Q: What does HSE give for V(Zn)-mediated Si(Zn) diffusion in ZnO (wurtzite, charge state 0) (remark: this method missed its lab check)?
A: The hopping barrier within the (0 0 1) plane is 2.61 eV.

Q: What does HSE give for the (001) facet of tetragonal Mg2B24C (P-4n2) (terminated by 2 B, with 10 B beneath, from the bulk band edges)?
A: The E_vac − E_CBM is 3.00 eV.

Task: estimate the r²SCAN result for the (101) facet of orthorhombic CaMg4Au (Pmma) (terminated by a half-occupied layer of Mg, with Ca beneath).
Answer: work function Φ 3.21 eV

Task: estimate the r2SCAN+rVV10 with HSE06 band edges result for nickel substituting for silver in tetragonal CsAg5Te3 (P42/mnm) (8i, frac. coords. 0.01 0.4 0, growth conditions minimizing the defect's E_form).
Answer: defect formation energy E^f for a mid-gap Fermi level 0.83 eV

Task: estimate the r2SCAN with HSE06 band edges result for an interstitial hydrogen atom in orthorhombic BaZn2Si2O7 (Cmcm) (at the allowed chemical potentials that minimize its formation energy).
Answer: defect formation energy E^f for a mid-gap Fermi level 0.67 eV

Q: What does r²SCAN give for a dilute Co solute in Ti4GeSi3 (P21/m) (remark: it replaces Ge)?
A: The dissolution enthalpy under solute-saturated conditions is 1.83 eV, the solute-induced volume change is -2.4 Å³ per solute atom and the magnetic moment of the solute atom is 1.1 Bohr magnetons.

Q: What does r²SCAN give for the (10-11) facet of rhombohedral Zr6ON (R32) (terminated by a half-occupied layer of Zr, with N, Zr and Zr beneath and, on the other side, terminated by a half-occupied layer of Zr, with Zr and O beneath)?
A: The mean surface excess energy per unit area is 1.98 J/m² and the half the trace of the mean surface stress tensor (tensile positive) is 1.9 N/m.

Q: What does r2SCAN+rVV10 with HSE06 band edges give for an antimony interstitial in tetragonal Ba4TiSb4 (P42/nmc) (remark: further charges may be stable)?
A: The acceptor level (0/-) above E_v is 0.80 eV and the acceptor level (0/-) below E_c is 0.29 eV.

Q: What does r2SCAN with HSE06 band edges give for a cadmium interstitial in tetragonal CsRb2CdH5 (I4/mcm) (remark: further charges may be stable)?
A: The transition level (2+/0) above E_v is 1.84 eV, the transition level (2+/0) below E_c is 1.95 eV, the transition level (0/2-) above E_v is 3.21 eV and the transition level (0/2-) below E_c is 0.58 eV.

Q: What does r2SCAN+rVV10 with HSE06 band edges give for a tellurium-on-cadmium antisite in cubic ordered Cd0.75Zn0.25Te (P-43m) (at the allowed chemical potentials that minimize its formation energy) (remark: further charges may be stable)?
A: The defect formation energy E^f for a mid-gap Fermi level is 1.53 eV.

Task: estimate the r2SCAN+U result for monoclinic ZnNi2O3(O2) (C2/m).
Answer: nearest-neighbour O–O distance 1.32 angstrom, minimum Ni–O interatomic distance 1.91 angstrom and minimum Zn–O interatomic distance 1.95 angstrom

Q: What does r2SCAN+U give for the (111) facet of monoclinic TiBO3 (C2/c) (O-terminated, with TiBO beneath, from the bulk band edges)?
A: The E_vac − E_CBM is 3.33 eV.

Q: What does r2SCAN with HSE06 band edges give for a copper interstitial in enargite-type Cu3PS4 (at the allowed chemical potentials that minimize its formation energy) (remark: further charges may be stable)?
A: The E_form at the VBM (q = +1) is 0.54 eV, the E_form at the VBM (q = 0) is 2.06 eV and the E_form at the VBM (q = -1) is 3.52 eV.

Task: estimate the r²SCAN result for the (0001) surface of LaNi4B (P6/mmm) (ending in 3 Ni over LaB2).
Answer: work function Φ 4.88 eV

Q: What does HSE give for tin substituting for indium in spinel AgIn5S8 (16e (0.63, 0.63, 0.63))?
A: The donor level (+/0) above E_v is 0.94 eV and the donor level (+/0) below E_c is 0.01 eV.

Task: estimate the HSE result for N on S's site in IrS2 (Pnma) (site 4c at 0.26 0.25 0.68).
Answer: acceptor level (0/-) above E_v 0.05 eV and acceptor level (0/-) below E_c 1.08 eV